formula  symmetry  system  method  remark  result  observed
rutile molybdenum(IV) oxide  P4$_2$/mnm, #136  (100)-oriented surface, slab thickness = 9.3 Å  PBE  -  magnetic moment per atom 0.65 μB/atom  -
W2MoSiGe5  C2  (001) surface, 13.5 Å film  PBEsol  -  γ$_{surf}$ 1.40 J m⁻²  -
thorium monoantimonide  Fm$\bar{3}$m, #225  (001)-oriented surface, slab thickness = 15.7 Å  r²SCAN  -  average nearest-neighbour interatomic distance 3.137 Å; z$_{max}$ − z$_{min}$ of the slab's atomic positions 13.25 Å; minimum atomic pair distance r$_{min}$ 3.060 Å  -
Al2CO  P-6m2  (11-20) surface, 3.5 Å film  r2SCAN+rVV10  -  calculated lowest direct bandgap 2.802 eV  -
NbRu$_2$Al  P4/mmm, #123  -  MACE-MPA-0 (machine-learned potential)  -  G$_H$ 117.9 GPa; isotropic Young's modulus in the Voigt–Reuss–Hill (VRH) scheme 307.6 GPa; C$_{11}$ 428.3 GPa; C$_{12}$ 173.6 GPa; C$_{13}$ 179.2 GPa; C$_{33}$ 437.9 GPa  -
TiVSiGe  Cm  -  TPSS  doubtful: it includes the strain energy of another functional's geometry  mixing enthalpy with respect to Pmm2 TiVGe$_2$ and Pmm2 TiVSi$_2$ 12.82 meV per atom  -
ordered Ge$_{0.8}$Si$_{0.2}$  C2/m, #12  neutral native Si interstitial, Si-rich limit, 30-atom supercell  PBEsol  doubtful: it includes the strain energy of another functional's geometry  E$_f$ 2.78 eV  -
Sc5AlN6  C2/m  Se substituting for N (next to 6 Sc), 1 in 12  LDA  -  calculated gap between the highest occupied and lowest unoccupied levels 0.000 eV  -
niobyl arsenate  Pnma, #62  -  HSE06@PBE  -  calculated bandgap 4.41 eV  -
Cs5KZnSe4  Cc  -  PBE  -  hole effective mass m$_h$* harmonically averaged over directions 1.514 m0; mixing enthalpy with respect to P63mc K$_6$ZnSe$_4$ and P63mc Cs$_6$ZnSe$_4$ 10.32 meV per atom  -
YSc$_2$AlN$_4$  Cm, #8  -  PBEsol  -  minimum atomic pair distance r$_{min}$ 2.047 Å  -
PdNiGe  Pmn2$_1$, #31  (100)-oriented surface, slab thickness = 3.9 Å  PBEsol  -  near-Fermi-level density of states (DOS, window half-width ≈ 0.2 eV) 0.943 states/eV per atom  -
NiSbS  P213  (001) surface, 11.7 Å film  r²SCAN  -  average nearest-neighbour interatomic distance 2.382 Å; z$_{max}$ − z$_{min}$ of the slab's atomic positions 10.54 Å; minimum atomic pair distance r$_{min}$ 2.280 Å  -
InGaAlSb$_3$  P3m1, #156  -  PET-OMAD-S+D3(BJ) (machine-learned potential)  -  C$_{44}$ 20.54 GPa; ν$_H$ 0.301; calculated Vickers hardness (empirical relation) 3.581 GPa; longitudinal sound velocity v$_l$ (polycrystalline) 3.932 km/s; transverse elastic wave velocity in the polycrystal 2.098 km/s; θ$_D$ from the mean sound velocity 225.5 K  -
zinc orthosilicate  I$\bar{4}$2d, #122  neutral Li in an interstitial position, 28-atom host supercell, chemical potentials taken from the elemental phases  WC  -  E$_f$ 0.61 eV  -
PdCoOSe  R3m, #160  (11$\bar{2}$0)-oriented surface, slab thickness = 7.9 Å  PBE  -  average nearest-neighbour interatomic distance 2.034 Å; z$_{max}$ − z$_{min}$ of the slab's atomic positions 6.855 Å; minimum atomic pair distance r$_{min}$ 1.830 Å  -
dimagnesium plumbide  Fm$\bar{3}$m, #225  -  PBEsol  doubtful  near-Fermi-level density of states (DOS, window half-width ≈ 0.2 eV) 0.116 states/eV per atom  -
In$_2$GaAl$_3$P$_6$  P31m, #157  -  TPSS  doubtful: it includes the strain energy of another functional's geometry  E$_f$ -0.44 eV atom⁻¹  -
ordered In$_{0.75}$Ga$_{0.25}$Sb$_{0.5}$P$_{0.5}$  Cmm2, #35  -  PBEsol  -  average distance d$_{avg}$ from Sb to the 4 nearest atoms 2.734 Å  -
Hf$_2$ZrSe$_3$Te$_3$  Cm, #8  2D slab, 1 layer thick  PBEsol  -  work function 4.91 eV  -
In$_4$AsPO$_{10}$  P1, #1  -  PBE  -  transverse elastic wave velocity in the polycrystal 2.695 km/s; θ$_D$ from the mean sound velocity 375.0 K  -
chalcopyrite ZGP  I$\bar{4}$2d, #122  -  BLYP+U  -  calculated largest eigenvalue gap in the neighborhood of the Fermi level 1.386 eV; calculated gap between the highest occupied and lowest unoccupied levels 1.386 eV  band gap 2.2 eV (chalcopyrite, 0 K, direct)
BaSrHf2O6  Amm2  -  r2SCAN+D3(BJ)  doubtful  E$_f$ -3.68 eV atom⁻¹  -
A15 Nb3Ga  Pm-3n  Hf substituting for Nb, 1 in 24  PBE  -  ΔE$_{sub}$ 0.02 eV  -